* cyclo[C(CH₂CH₃)(SiI₃)CHCHCHCH]* on Co/Si-terminated CoSi₂(110): rev-vdW-DF2 minimum adsorbate–surface I–Co distance 2.69 Å, longest carbon-carbon bond length in the adsorbate 1.53 Å, internal C-Si bond length of the adsorbate 1.94 Å, maximum Si-I bond length within the adsorbate 2.54 Å